Computed values

Task: estimate the r2SCAN+U result for triclinic Li<sub>2</sub>Cu<sub>5</sub>Si<sub>4</sub>O<sub>14</sub> (P-1) (remark: with a line 93% as strong at 983 cm⁻¹).
Answer: frequency ω of the phonon with the highest infrared intensity 902 cm^-1

Task: estimate the r2SCAN+U+rVV10 result for perovskite TlCrO<sub>3</sub> (remark: with a line 82% as strong at 390 cm⁻¹).
Answer: frequency ω of the phonon with the highest infrared intensity 430 cm^-1